Relaxed structures from a DFT study of these cases:
- Mo(CO)6 adsorbed on a full inhibitor layer of (dimethylamino)dimethyl(octyl)silane (bound by SiMe2(nOct)(NMe2) + H* → SiC10H23* + C2H7N; 2.8 per nm²) on amorphous SiO2 with 4.1 OH per nm²
- the reaction Mo(CO)6 → Mo(CO)5* + CO at a full inhibitor layer of (dimethylamino)dimethyl(octyl)silane (bound by SiMe2(nOct)(NMe2) + H* → SiC10H23* + C2H7N; 2.8 per nm²) on amorphous SiO2 with 4.1 OH per nm²
- Mo(CO)6 adsorbed on a full inhibitor layer of (dimethylamino)dimethyl(octyl)silane (bound by SiMe2(nOct)(NMe2) + H* → SiC10H23* + C2H7N; 2.8 per nm²), less one molecule per cell, on amorphous SiO2 with 4.1 OH per nm²
- the reaction Mo(CO)6 → Mo(CO)5* + CO at a full inhibitor layer of (dimethylamino)dimethyl(octyl)silane (bound by SiMe2(nOct)(NMe2) + H* → SiC10H23* + C2H7N; 2.8 per nm²), less one molecule per cell, on amorphous SiO2 with 4.1 OH per nm²

They can include metastable forms and reference structures, such as a clean host or a free molecule. Learned potentials proposed many of the starting structures, and made any amorphous part.

A slab (C40H100O60Si33), relaxed in r2SCAN+rVV10 with the first 34 atoms held:
233
Lattice="12.0481 0 0 -0.1842 12.0409 0 0 0 37.5" pbc="T T F"
H 6.495 8.504 6
H 1.397 2.37 6.221
H 5.891 4.253 6.189
H 11.44 11.547 6.236
O 0.269 11.591 6.618
O 0.771 2.226 6.933
O 8.161 3.645 7.092
H 10.633 4.226 7.212
Si 6.606 3.958 7.436
Si 6.571 8.685 7.449
Si 0.771 0.764 7.654
O 7.192 10.182 7.743
H 2.94 4.14 7.884
Si 9.444 3.98 8.027
O 5.941 2.668 8.148
O 7.549 7.546 8.092
O 5.076 8.57 8.086
O 2.237 0.405 8.21
O 6.488 5.182 8.481
O 9.145 0.083 8.704
O 11.695 0.874 8.784
O 9.067 5.368 8.81
O 3.884 10.753 8.875
O 9.703 2.679 8.951
Si 7.654 6.183 8.968
Si 7.948 10.878 9.001
Si 3.326 0.06 9.347
Si 10.2 1.178 9.301
Si 4.285 9.267 9.312
O 8.806 9.659 9.647
O 2.968 8.441 9.835
O 6.863 11.426 10.101
O 5.329 9.28 10.562
O 2.308 11.819 10.685
Si 3.005 4.301 9.33
O 2.991 5.896 9.473
O 4.47 1.167 9.661
Si 5.36 2.521 9.669
O 4.377 3.752 9.984
O 1.795 3.598 10.148
O 7.329 6.447 10.531
Si 2.838 7.027 10.585
O 6.519 2.637 10.816
O 10.319 1.094 10.904
Si 9.183 9.476 11.219
O 1.399 6.805 11.306
O 11.723 3.267 11.537
O 10.662 10.025 11.476
O 4.127 7.032 11.584
Si 1.289 3.321 11.665
Si 7.086 11.497 11.695
O 9.032 3.176 11.779
O 8.994 7.974 11.758
Si 10.444 2.362 11.92
Si 4.966 8.397 11.917
Si 7.592 2.457 12.023
Si 7.665 7.062 11.986
Si 1.995 0.309 12.123
O 7.906 0.871 12.083
O 8.163 10.371 12.109
O 1.971 1.939 12.21
O 0.296 11.863 12.306
O 6.4 7.958 12.522
O 1.68 4.58 12.641
O 5.802 11.275 12.647
Si 1.151 6.12 12.765
Si 11.432 10.626 12.76
O 3.964 9.251 12.861
O 7.977 5.945 13.095
O 0.321 9.395 13.23
O 2.713 11.622 13.261
O 10.731 1.827 13.403
O 11.687 6.125 13.367
O 7.118 2.811 13.538
O 1.917 7.178 13.754
Si 3.338 10.285 13.942
O 10.396 11.236 13.869
H 7.841 10.177 14.139
Si 1.132 8.506 14.315
Si 5.916 11.277 14.291
Si 10.321 0.706 14.484
Si 8.393 5.867 14.67
O 6.182 0.758 14.778
O 8.76 0.977 14.816
Si 7.382 1.834 14.828
O 7.136 10.339 14.779
Si 11.248 6.56 14.895
O 9.666 6.873 14.894
O 2.26 9.513 14.886
O 4.535 10.733 14.916
O 8.912 4.377 15.038
H 4.962 8.234 15.248
O 0.001 7.936 15.319
O 7.17 6.29 15.606
O 11.22 0.892 15.797
H 8.456 3.973 15.792
O 11.691 5.431 15.946
H 4.139 6.851 15.969
C 4.801 7.695 16.181
O 7.238 2.566 16.27
H 10.86 9.811 16.422
H 1.585 11.493 16.388
H 4.217 1.745 16.543
H 7.877 9.076 16.581
Si 6.428 7.103 16.84
H 4.286 8.371 16.869
H 9.428 10.658 17.004
H 5.673 11.571 17.023
Si 11.577 0.086 17.201
H 4.453 3.36 17.219
C 10.494 10.499 17.187
H 7.41 11.715 17.309
C 1.192 11.908 17.323
H 1.846 0.852 17.441
C 4.626 2.296 17.394
C 7.546 8.466 17.42
C 6.611 0.02 17.638
Si 6.429 1.883 17.592
Si 11.705 5.347 17.601
H 1.005 3.283 17.71
H 9.888 3.672 17.659
H 2.017 4.709 17.731
H 3.546 10.591 17.756
H 5.663 5.023 17.927
H 9.257 5.31 17.868
H 8.429 8.061 17.924
H 11.112 7.729 17.985
C 1.092 4.287 18.143
C 10.072 4.633 18.143
H 0.809 7.502 18.053
H 7.037 9.13 18.124
H 10.581 9.996 18.155
H 4.057 2.008 18.28
C 6.166 5.932 18.27
C 11.899 7.054 18.328
H 1.158 9.997 18.333
H 9.897 1.321 18.521
C 1.577 10.998 18.496
C 10.959 1.096 18.639
H 7.158 5.622 18.615
H 11.493 2.042 18.746
C 3.083 10.87 18.709
H 6.276 11.701 18.659
H 3.495 11.853 18.97
H 8.228 2.754 19.064
H 4.329 6.672 19.123
C 7.149 2.598 19.164
H 10.028 4.486 19.226
H 6.722 3.592 19.305
C 5.377 6.562 19.426
H 11.845 7.009 19.418
H 1.11 11.373 19.415
H 3.082 8.866 19.5
H 11.069 0.539 19.575
H 5.739 7.581 19.615
H 8.214 0.174 19.728
H 3.257 3.643 19.716
C 1.19 4.214 19.671
H 4.562 9.758 19.808
C 3.469 9.854 19.784
H 2.144 2.292 19.854
H 8.955 10.212 19.958
H 0.242 3.861 20.096
H 1.337 5.225 20.074
C 2.316 3.327 20.183
H 5.891 1.207 20.285
C 6.86 1.716 20.391
H 9.65 7.83 20.362
H 11.415 9.621 20.418
H 5.137 4.744 20.567
H 7.68 9.185 20.578
C 7.941 0.675 20.661
H 7.561 5.379 20.687
C 5.445 5.783 20.741
C 8.631 9.661 20.849
H 8.851 1.185 21
H 1.867 10.34 21.133
C 9.662 8.578 21.163
C 2.952 10.205 21.176
H 6.755 2.341 21.282
C 11.081 9.113 21.328
H 6.409 11.193 21.336
H 8.895 3.79 21.396
C 6.826 5.799 21.384
H 4.717 6.201 21.446
H 11.791 8.309 21.532
H 3.371 11.173 21.482
H 7.133 6.841 21.551
H 4.527 2.769 21.652
C 2.472 3.368 21.697
C 7.323 11.686 21.694
H 5.308 8.676 21.759
H 3.415 1.448 21.932
H 2.887 8.184 21.925
H 2.649 4.406 22.008
C 8.374 10.624 22.005
H 9.36 8.05 22.075
C 3.615 2.495 22.193
H 1.534 3.062 22.176
H 11.152 9.826 22.152
H 11.022 2.809 22.256
C 3.26 9.165 22.251
H 9.306 11.122 22.297
H 11.044 4.566 22.419
C 9.055 3.703 22.477
H 7.227 0.164 22.618
H 6.416 4.064 22.593
C 4.735 9.044 22.617
C 6.9 5.042 22.708
H 8.591 2.754 22.772
C 10.549 3.654 22.762
H 5.128 10.041 22.842
H 8.052 10.04 22.876
H 8.894 5.773 23.062
C 8.334 4.84 23.198
H 2.698 9.414 23.158
H 6.315 5.579 23.461
H 5.939 2.029 23.554
H 4.537 7.139 23.636
C 3.878 2.607 23.688
H 10.747 3.555 23.833
C 4.959 8.131 23.814
H 4.856 0.706 23.92
H 4.07 3.658 23.941
H 6.021 8.005 24.036
C 5.057 1.759 24.147
H 2.979 2.319 24.247
H 8.34 4.633 24.274
H 4.476 8.535 24.707
C 5.372 1.925 25.627
H 6.243 1.337 25.923
H 5.582 2.972 25.864
H 4.529 1.609 26.246

A slab (C46H100MoO66Si33), relaxed in r2SCAN+rVV10 with the first 34 atoms held:
246
Lattice="12.0481 0 0 -0.1842 12.0409 0 0 0 35" pbc="T T F"
H 6.495 8.504 6
H 1.397 2.37 6.221
H 5.891 4.253 6.189
H 11.44 11.547 6.236
O 0.269 11.591 6.618
O 0.771 2.226 6.933
O 8.161 3.645 7.092
H 10.633 4.226 7.212
Si 6.606 3.958 7.436
Si 6.571 8.685 7.449
Si 0.771 0.764 7.654
O 7.192 10.182 7.743
H 2.94 4.14 7.884
Si 9.444 3.98 8.027
O 5.941 2.668 8.147
O 7.549 7.546 8.092
O 5.076 8.57 8.086
O 2.237 0.405 8.21
O 6.488 5.182 8.481
O 9.145 0.083 8.704
O 11.695 0.874 8.784
O 9.067 5.368 8.81
O 3.884 10.753 8.875
O 9.703 2.679 8.951
Si 7.654 6.183 8.968
Si 7.948 10.878 9.001
Si 3.326 0.06 9.346
Si 10.2 1.178 9.301
Si 4.285 9.267 9.312
O 8.806 9.659 9.647
O 2.968 8.441 9.835
O 6.863 11.426 10.101
O 5.329 9.28 10.562
O 2.308 11.819 10.685
Si 3.028 4.313 9.342
O 3.061 5.907 9.501
O 4.486 1.153 9.658
Si 5.393 2.499 9.693
O 4.375 3.713 10.002
O 1.785 3.691 10.192
O 7.35 6.442 10.538
Si 2.817 7.037 10.603
O 10.333 1.091 10.896
O 6.546 2.61 10.865
Si 9.206 9.441 11.196
O 1.369 6.715 11.297
O 10.719 9.927 11.354
O 11.684 3.316 11.574
O 4.062 7.106 11.644
Si 1.243 3.347 11.674
O 9.006 7.952 11.747
Si 7.129 11.471 11.7
O 9.05 3.157 11.817
Si 10.451 2.329 11.939
Si 4.959 8.444 11.934
Si 7.659 7.067 11.999
Si 1.947 0.317 12.093
O 7.955 0.838 12.095
Si 7.625 2.417 12.094
O 8.222 10.356 12.096
O 1.887 1.947 12.177
O 0.246 11.874 12.18
O 5.688 5.003 12.35
O 6.395 7.982 12.504
Si 11.492 10.558 12.611
O 1.661 4.569 12.746
O 5.884 11.235 12.693
Si 1.102 6.146 12.807
O 4.707 1.671 12.875
O 3.989 9.343 12.861
O 0.509 9.414 13.01
C 4.801 4.912 13.068
O 7.985 6.054 13.201
O 2.624 11.666 13.271
O 10.781 1.699 13.375
C 4.192 2.522 13.447
O 11.686 6.151 13.513
O 7.34 2.697 13.687
O 1.913 7.238 13.7
O 10.448 11.056 13.75
Si 3.344 10.372 13.932
Si 1.177 8.599 14.231
H 7.744 9.867 14.187
Si 5.98 11.207 14.336
Si 10.519 0.502 14.441
Mo 3.459 4.139 14.391
Si 8.277 6.189 14.804
O 7.06 10.11 14.821
O 6.443 0.617 14.937
O 9.008 0.795 14.929
O 9.642 7.092 14.925
O 2.305 9.545 14.86
O 4.511 10.875 14.903
Si 7.646 1.682 14.954
Si 11.214 6.78 14.986
C 11.637 3.473 15.238
O -0.024 8.186 15.215
O 8.681 4.764 15.43
C 2.973 5.775 15.545
O 11.637 0.545 15.588
C 2.485 2.876 15.641
C 4.921 4.178 15.634
O 7.043 6.892 15.558
H 8.054 4.189 15.891
O 10.919 3.153 16.046
H 4.655 8.504 15.983
O 11.656 5.862 16.222
O 2.87 6.603 16.329
O 2.096 2.096 16.385
O 7.566 2.421 16.386
O 5.765 4.357 16.402
H 2.023 11.755 16.375
H 8.507 9.172 16.596
H 10.844 9.756 16.749
H 4.728 0.936 16.914
C 5.163 8.623 16.94
Si 6.711 7.594 17.041
H 1.414 10.252 17.001
H 9.562 10.933 16.995
H 5.377 9.685 17.064
Si 11.763 11.994 17.123
C 1.462 11.326 17.208
C 10.547 10.624 17.34
H 7.298 11.477 17.283
C 8.203 8.6 17.467
C 5.065 1.582 17.726
H 4.536 2.532 17.666
H 1.21 3.892 17.712
H 4.456 8.329 17.72
Si 6.908 1.793 17.813
H 9.046 7.97 17.763
Si 11.797 5.857 17.885
H 0.927 8.015 17.953
C 7.653 0.117 18.12
H 2.112 5.31 18.179
H 9.351 5.716 18.205
H 8.727 0.165 18.298
H 10.627 1.688 18.301
H 0.289 2.12 18.28
H 10.109 4.131 18.334
H 7.234 5.545 18.281
H 8.013 9.304 18.278
H 3.305 11.33 18.294
C 11.641 1.289 18.384
C 1.181 4.766 18.366
H 5.519 5.848 18.358
C 6.496 6.339 18.413
H 11.282 8.247 18.386
H 10.441 10.308 18.38
C 0.086 7.577 18.494
C 2.252 11.532 18.505
C 10.22 5.184 18.595
H 4.76 1.113 18.667
H 2.387 0.539 18.827
H 8.139 3.595 18.97
H 7.007 11.709 19.005
C 7.258 2.989 19.196
H 6.415 3.687 19.184
H 1.898 9.583 19.309
H 11.756 0.882 19.393
H 2.611 2.744 19.462
H 0.351 7.544 19.555
C 1.816 10.622 19.646
H 10.21 5.271 19.685
C 1.176 4.302 19.826
C 6.684 6.976 19.796
H 7.576 7.612 19.798
H 0.754 10.78 19.876
H 0.313 3.653 20.015
H 3.31 4.245 20.03
H 5.841 7.644 20.021
H 4.309 9.69 20.085
C 2.461 3.562 20.178
H 4.582 11.415 20.195
H 9.137 1.121 20.31
H 1.065 5.16 20.501
C 7.407 2.389 20.602
H 6.73 1.536 20.743
H 9.512 2.794 20.664
H 7.688 5.302 20.659
C 4.143 10.563 20.73
C 8.834 1.971 20.932
C 6.849 5.958 20.917
C 2.643 10.788 20.919
H 5.966 5.308 20.971
H 6.703 9.6 21.195
H 4.208 1.732 21.264
H 7.092 3.131 21.345
H 2.486 11.79 21.339
H 6.707 11.334 21.441
C 2.506 3.01 21.596
H 1.769 2.202 21.703
H 2.275 10.085 21.675
H 4.608 3.33 21.856
C 6.402 10.385 21.899
C 3.891 2.507 21.975
C 4.885 10.373 22.048
H 10.773 0.392 22.131
H 7.895 7.353 22.172
H 2.203 3.793 22.304
C 7.119 6.584 22.278
C 9.039 1.626 22.4
H 11.14 2.084 22.411
H 4.57 9.427 22.508
H 6.223 7.109 22.634
H 8.38 0.796 22.684
C 10.481 1.264 22.728
H 4.583 11.161 22.749
H 0.53 11.595 22.843
H 8.479 5.067 22.946
H 8.73 2.481 23.015
H 5.884 0.991 23.078
H 8.218 10.201 23.085
C 7.133 10.203 23.222
C 7.574 5.567 23.317
C 3.992 1.964 23.394
H 6.814 4.783 23.413
H 3.384 1.054 23.485
H 6.008 2.597 23.746
H 6.857 9.258 23.697
C 5.428 1.669 23.807
H 6.887 11.007 23.919
C 0.501 11.507 23.93
H 3.558 2.689 24.094
C 10.704 0.987 24.209
H -0.103 10.629 24.176
H 0.72 1.587 24.298
H 1.522 11.312 24.265
H 10.088 0.131 24.513
H 8.489 7.075 24.537
C 0.113 0.719 24.581
C 7.866 6.184 24.68
H 10.338 1.845 24.784
H 7.671 3.342 25.087
H 6.928 6.537 25.127
C 5.544 1.081 25.205
H 9.546 4.964 25.236
H 5.018 0.125 25.273
H 6.586 0.911 25.486
H 0.193 0.631 25.668
C 8.571 5.241 25.653
H 5.107 1.752 25.949
C 7.78 3.977 25.968
H 6.775 4.22 26.324
H 8.779 5.78 26.582
H 8.272 3.381 26.738

A slab (C45H100MoO65Si33), relaxed in r2SCAN+rVV10 with the first 34 atoms held:
244
Lattice="12.0481 0 0 -0.1842 12.0409 0 0 0 35" pbc="T T F"
H 6.495 8.504 6
H 1.397 2.37 6.221
H 5.891 4.253 6.189
H 11.44 11.547 6.236
O 0.269 11.591 6.618
O 0.771 2.226 6.933
O 8.161 3.645 7.092
H 10.633 4.226 7.212
Si 6.606 3.958 7.436
Si 6.571 8.685 7.449
Si 0.771 0.764 7.654
O 7.192 10.182 7.743
H 2.94 4.14 7.884
Si 9.444 3.98 8.027
O 5.941 2.668 8.147
O 7.549 7.546 8.092
O 5.076 8.57 8.086
O 2.237 0.405 8.21
O 6.488 5.182 8.481
O 9.145 0.083 8.704
O 11.695 0.874 8.784
O 9.067 5.368 8.81
O 3.884 10.753 8.875
O 9.703 2.679 8.951
Si 7.654 6.183 8.968
Si 7.948 10.878 9.001
Si 3.326 0.06 9.346
Si 10.2 1.178 9.301
Si 4.285 9.267 9.312
O 8.806 9.659 9.647
O 2.968 8.441 9.835
O 6.863 11.426 10.101
O 5.329 9.28 10.562
O 2.308 11.819 10.685
Si 3.036 4.309 9.329
O 3.081 5.904 9.47
O 4.484 1.152 9.653
Si 5.388 2.498 9.687
O 4.376 3.713 10.003
O 1.788 3.673 10.157
O 7.353 6.44 10.539
Si 2.826 7.026 10.575
O 6.54 2.607 10.85
O 10.329 1.112 10.902
O 1.363 6.693 11.232
Si 9.186 9.449 11.207
O 10.68 9.967 11.413
O 11.679 3.341 11.525
Si 1.238 3.333 11.634
O 4.064 7.09 11.625
Si 7.109 11.48 11.702
O 9.026 3.174 11.815
O 8.999 7.956 11.753
Si 10.441 2.37 11.928
Si 4.958 8.429 11.928
Si 7.663 7.056 12.004
Si 1.938 0.3 12.094
O 7.942 0.845 12.098
Si 7.604 2.425 12.085
O 8.186 10.351 12.104
O 1.863 1.934 12.16
O 0.239 11.861 12.197
O 5.7 5.004 12.361
O 6.389 7.959 12.509
O 1.679 4.556 12.696
Si 1.105 6.129 12.74
Si 11.435 10.599 12.683
O 5.854 11.246 12.684
O 4.656 1.665 12.846
O 3.983 9.318 12.861
C 4.811 4.912 13.076
O 8.01 6.032 13.19
O 0.372 9.415 13.152
O 2.603 11.629 13.272
O 10.795 1.812 13.389
C 4.157 2.524 13.421
O 11.69 6.079 13.436
O 1.897 7.243 13.618
O 7.25 2.721 13.657
O 10.417 11.181 13.804
Si 3.323 10.333 13.936
H 7.748 9.926 14.183
Si 1.143 8.544 14.265
Si 5.947 11.213 14.328
Mo 3.421 4.149 14.352
Si 10.475 0.644 14.465
Si 8.315 6.076 14.794
O 7.05 10.138 14.813
O 6.384 0.632 14.919
O 8.947 0.907 14.903
Si 7.556 1.73 14.939
O 2.29 9.494 14.862
O 4.49 10.846 14.903
Si 11.258 6.593 14.96
O 9.693 6.949 14.959
O 8.69 4.607 15.341
O 0.03 7.982 15.279
C 2.331 2.906 15.525
C 2.905 5.772 15.503
O 7.094 6.753 15.59
O 11.522 0.746 15.668
C 4.819 4.166 15.671
H 8.081 4.113 15.91
H 4.723 8.381 15.859
O 11.713 5.535 16.078
O 1.865 2.132 16.227
O 2.77 6.584 16.299
O 7.44 2.441 16.386
H 1.926 11.802 16.351
O 5.615 4.345 16.489
H 8.509 9.086 16.574
H 10.799 9.814 16.569
C 5.161 8.5 16.85
H 4.63 0.878 16.878
H 1.292 10.287 16.931
H 9.477 10.921 16.918
Si 6.72 7.501 17.038
H 5.352 9.564 16.994
Si 11.663 12.038 17.128
C 10.478 10.625 17.226
C 1.358 11.353 17.17
H 7.208 11.46 17.233
C 8.186 8.543 17.458
H 4.396 2.462 17.644
H 4.408 8.192 17.579
C 4.947 1.524 17.697
Si 6.786 1.767 17.796
H 1.265 3.7 17.773
Si 11.766 5.599 17.752
H 9.024 7.93 17.8
H 10.009 3.889 17.954
H 0.866 7.77 17.963
H 11.173 8.019 18.006
C 7.562 0.098 18.073
H 9.326 5.51 18.053
H 8.637 0.163 18.237
H 2.088 5.187 18.162
H 7.967 9.274 18.237
H 10.401 10.218 18.237
H 7.226 5.483 18.329
C -0.074 7.355 18.331
H 3.199 11.275 18.26
H 10.515 1.641 18.4
H 0.17 2.094 18.378
C 1.176 4.614 18.361
C 10.166 4.887 18.367
H 5.517 5.806 18.402
C 6.497 6.289 18.447
C 11.534 1.25 18.465
C 2.15 11.499 18.474
H 4.651 1.039 18.632
H 2.311 0.497 18.825
H 8.009 3.54 18.996
H 6.936 11.677 18.962
C 7.124 2.935 19.207
H 6.283 3.636 19.202
H 1.762 9.536 19.237
H -0.048 7.378 19.425
H 11.659 0.819 19.463
H 10.148 4.821 19.458
H 2.59 2.68 19.567
C 1.687 10.572 19.59
C 1.147 4.244 19.848
C 6.69 6.939 19.822
H 7.588 7.567 19.823
H 0.624 10.738 19.808
H 5.852 7.615 20.038
H 0.282 3.606 20.063
H 3.276 4.197 20.104
H 4.174 9.606 20.09
H 4.441 11.335 20.166
H 8.98 1.022 20.32
C 2.424 3.519 20.255
H 1.027 5.14 20.468
C 7.266 2.315 20.606
H 6.581 1.468 20.738
H 9.377 2.693 20.655
H 7.675 5.261 20.704
C 3.998 10.494 20.713
C 8.69 1.882 20.934
C 6.836 5.923 20.949
C 2.495 10.717 20.879
H 5.949 5.278 20.99
H 6.546 9.541 21.223
H 2.334 11.716 21.305
H 4.124 1.699 21.373
H 6.958 3.053 21.356
H 6.559 11.278 21.446
H 2.113 10.008 21.622
C 2.441 3.004 21.686
H 1.689 2.212 21.802
C 6.242 10.336 21.913
H 4.545 3.291 21.964
C 4.724 10.336 22.045
H 10.63 0.31 22.141
C 3.814 2.48 22.081
H 7.863 7.32 22.22
C 7.086 6.55 22.313
C 8.9 1.551 22.405
H 11.002 2.004 22.402
H 2.149 3.807 22.374
H 4.399 9.405 22.528
H 8.24 0.727 22.701
C 10.342 1.189 22.73
H 6.184 7.073 22.655
H 4.419 11.146 22.72
H 0.406 11.544 22.847
H 8.597 2.414 23.012
H 8.439 5.036 23.006
H 8.044 10.154 23.121
H 5.778 0.941 23.177
C 6.958 10.164 23.246
H 6.766 4.745 23.44
C 7.525 5.533 23.36
C 3.9 1.936 23.499
H 3.279 1.035 23.587
H 6.672 9.226 23.727
C 5.332 1.621 23.911
H 5.923 2.542 23.853
H 6.709 10.975 23.934
C 0.382 11.461 23.935
C 10.572 0.926 24.213
H 3.475 2.667 24.199
H 11.834 10.579 24.187
H 0.584 1.543 24.293
H 1.405 11.277 24.268
H 9.962 0.068 24.527
C 12.033 0.671 24.582
H 8.408 7.044 24.598
C 7.788 6.15 24.729
H 10.202 1.787 24.782
H 7.607 3.303 25.131
H 6.84 6.497 25.158
C 5.443 1.024 25.305
H 9.463 4.94 25.317
H 4.907 0.073 25.368
H 6.483 0.84 25.584
H 0.069 0.588 25.67
C 8.478 5.21 25.715
C 7.69 3.94 26.013
H 5.014 1.696 26.053
H 6.675 4.176 26.345
H 8.664 5.75 26.649
H 8.168 3.35 26.797

A slab (C46H100MoO66Si33), relaxed in r2SCAN+rVV10 with the first 34 atoms held:
246
Lattice="12.0481 0 0 -0.1842 12.0409 0 0 0 35" pbc="T T F"
H 6.495 8.504 6
H 1.397 2.37 6.221
H 5.891 4.253 6.189
H 11.44 11.547 6.236
O 0.269 11.591 6.618
O 0.771 2.226 6.933
O 8.161 3.645 7.092
H 10.633 4.226 7.212
Si 6.606 3.958 7.436
Si 6.571 8.685 7.449
Si 0.771 0.764 7.654
O 7.192 10.182 7.743
H 2.94 4.14 7.884
Si 9.444 3.98 8.027
O 5.941 2.668 8.147
O 7.549 7.546 8.092
O 5.076 8.57 8.086
O 2.237 0.405 8.21
O 6.488 5.182 8.481
O 9.145 0.083 8.704
O 11.695 0.874 8.784
O 9.067 5.368 8.81
O 3.884 10.753 8.875
O 9.703 2.679 8.951
Si 7.654 6.183 8.968
Si 7.948 10.878 9.001
Si 3.326 0.06 9.346
Si 10.2 1.178 9.301
Si 4.285 9.267 9.312
O 8.806 9.659 9.647
O 2.968 8.441 9.835
O 6.863 11.426 10.101
O 5.329 9.28 10.562
O 2.308 11.819 10.685
Si 3.022 4.315 9.341
O 3.057 5.908 9.51
O 4.486 1.155 9.656
Si 5.389 2.505 9.691
O 4.367 3.714 10.003
O 1.774 3.689 10.182
O 7.336 6.437 10.543
Si 2.827 7.04 10.613
O 10.342 1.09 10.895
O 6.549 2.64 10.855
Si 9.21 9.435 11.192
O 1.402 6.708 11.344
O 10.738 9.881 11.332
O 11.672 3.317 11.574
Si 1.229 3.336 11.66
O 4.071 7.118 11.652
O 8.996 7.948 11.741
Si 7.14 11.479 11.701
O 9.057 3.162 11.828
Si 10.45 2.322 11.947
Si 4.962 8.457 11.938
O 7.969 0.854 12.049
Si 7.649 7.072 12.002
Si 1.947 0.305 12.093
Si 7.626 2.426 12.079
O 8.238 10.367 12.091
O 1.857 1.931 12.159
O 0.261 11.823 12.187
O 5.584 5.038 12.477
O 6.395 7.999 12.515
Si 11.519 10.493 12.592
O 5.915 11.278 12.729
O 4.717 1.635 12.761
O 1.665 4.525 12.753
O 3.993 9.383 12.837
Si 1.166 6.117 12.85
O 0.538 9.342 12.981
C 4.659 4.877 13.13
O 7.96 6.064 13.209
O 2.644 11.693 13.278
O 10.794 1.674 13.378
C 4.168 2.433 13.378
O 11.755 6.118 13.558
O 7.318 2.683 13.669
O 10.456 10.993 13.714
O 1.99 7.193 13.761
Si 3.365 10.396 13.931
Si 1.233 8.573 14.223
H 7.817 9.993 14.242
Si 10.482 0.441 14.39
Mo 3.37 3.945 14.425
Si 5.992 11.263 14.375
O 8.941 0.7 14.798
Si 8.412 6.134 14.778
O 9.7 7.144 14.83
O 2.314 9.574 14.841
Si 7.654 1.68 14.936
O 7.093 10.183 14.85
O 4.528 10.877 14.921
O 6.394 0.678 15.013
Si 11.254 6.792 14.992
H 5.172 8.566 15.117
O 8.956 4.681 15.21
H 4.48 6.957 15.185
O 0.041 8.181 15.223
C 11.781 3.439 15.351
C 4.963 4.023 15.474
O 11.519 0.462 15.609
C 2.565 2.643 15.76
H 8.432 4.097 15.778
C 2.72 5.361 15.777
O 7.308 6.707 15.766
C 4.803 7.8 15.795
O 5.956 4.243 16.02
O 11.113 3.112 16.197
O 11.591 5.913 16.287
H 3.945 8.2 16.332
O 7.781 2.44 16.352
H 10.538 9.563 16.47
O 2.25 1.934 16.604
H 1.862 11.622 16.591
O 2.501 5.99 16.708
H 9.272 10.748 16.762
Si 6.249 7.357 16.854
H 1.201 10.036 16.861
H 7.716 9.344 17.018
C 10.236 10.385 17.122
Si 11.512 11.745 17.086
H 4.907 1.585 17.213
C 1.191 11.058 17.243
H 7.093 11.644 17.458
C 6.981 8.869 17.661
Si 7.242 2.023 17.897
H 9.097 5.598 17.888
Si 11.508 6.128 17.942
H 6.192 9.602 17.851
H 0.996 4.247 18.042
H 5.471 5.254 18.025
H 9.364 7.34 17.997
H 0.005 8.533 17.952
C 5.384 2.095 18.054
H 4.976 3.103 18.123
H 3.282 9.655 18.072
H 10.077 9.984 18.127
C 7.69 0.252 18.234
H 8.761 0.065 18.286
H 10.489 1.521 18.287
C 5.891 6.22 18.298
H 1.453 7.602 18.342
H 3.85 11.301 18.259
C 11.423 0.973 18.416
H 0.19 1.698 18.405
C 9.71 6.367 18.358
C 0.373 7.658 18.487
H 7.451 8.635 18.621
C 0.21 4.603 18.719
H 6.884 6.019 18.717
C 3.196 10.543 18.71
C 1.756 11.047 18.665
H 9.101 3.377 18.806
H 11.517 3.799 18.753
H 7.557 4.192 18.892
H 5.091 1.555 18.961
H 1.891 0.009 19.101
C 8.046 3.23 19.066
H 3.965 6.773 19.097
H 7.065 11.975 19.184
H 1.135 10.403 19.302
H 11.41 0.505 19.405
H 9.537 6.328 19.437
C 5.02 6.882 19.374
H 5.207 7.959 19.413
H 0.184 7.823 19.554
H 2.492 3.525 19.81
H 4.743 9.907 20.049
C 0.813 4.821 20.11
H 1.418 5.735 20.118
C 3.687 10.19 20.111
H 9.096 1.067 20.28
C 7.926 2.833 20.548
H 3.152 9.297 20.464
H 1.135 2.735 20.593
C 1.707 3.671 20.566
H 6.962 2.339 20.737
H 7.401 6.234 20.723
H 4.198 0.17 20.792
H 0.014 4.983 20.845
H 5.109 5.231 20.769
C 5.244 6.321 20.78
H 9.787 11.233 20.8
H 10.012 2.429 20.871
C 9.054 1.904 20.98
C 3.525 11.294 21.148
H 7.925 3.728 21.18
H 0.069 10.263 21.231
H 6.76 7.745 21.34
H 2.463 11.539 21.258
H 4.235 3.02 21.422
C 6.616 6.655 21.36
H 4.475 6.721 21.453
H 10.004 8.943 21.713
H 9.465 6.355 21.768
H 5.933 9.997 21.846
H 8.448 10.794 21.839
C 9.519 11.031 21.844
C 2.359 3.932 21.918
H 2.75 4.958 21.928
H 6.042 11.721 22.127
C 3.502 2.979 22.24
C 11.812 9.982 22.242
H 3.135 1.946 22.261
C 10.299 9.808 22.318
C 8.929 1.361 22.398
H 0.286 9.058 22.501
C 5.616 10.793 22.527
C 4.096 10.915 22.513
H 10.946 0.615 22.557
H 7.913 0.978 22.552
C 9.925 0.241 22.697
H 1.603 3.889 22.711
H 9.226 4.871 22.67
H 6.699 5.059 22.798
C 9.358 5.955 22.782
C 6.794 6.152 22.789
H 3.649 9.968 22.843
H 6.159 2.696 22.915
H 0.117 10.76 22.922
H 9.057 2.178 23.118
H 11.515 5.835 23.077
H 10.006 9.574 23.349
H 3.797 11.665 23.254
H 5.967 6.532 23.401
C 8.116 6.545 23.444
H 8.204 7.64 23.46
C 4.206 3.305 23.552
H 4.448 4.375 23.571
C 10.628 6.233 23.575
H 5.254 1.434 23.719
H 10.777 7.307 23.71
C 5.485 2.505 23.758
H 9.66 12.002 23.755
H 7.27 10.449 23.901
C 6.18 10.521 23.914
H 5.791 9.582 24.317
H 3.522 3.133 24.391
H 8.099 6.228 24.493
H 10.573 5.782 24.569
H 5.908 11.317 24.613
C 6.198 2.832 25.062
H 6.466 3.891 25.103
H 7.115 2.25 25.174
H 5.56 2.62 25.923
